anatase TiO2 (space group I41/amd), Co on Ti's site, charge 0, spin 1/2, about C2v symmetry, nucleus: Ti with 6 O at 1.94 to 1.96 Å, 3.74 Å from the atom with the most spin, mean of 2 alike; HSE (remark: hardly checked against measurements for such a metal; a lower, rearranged state exists); principal ⁴⁷Ti hyperfine value (smallest in size): -1.64 MHz; principal ⁴⁷Ti hyperfine value (middle in size): -1.70 MHz; principal ⁴⁷Ti hyperfine value (largest in size): -2.74 MHz; core-polarization part of the isotropic ⁴⁷Ti hyperfine coupling: 0.21 MHz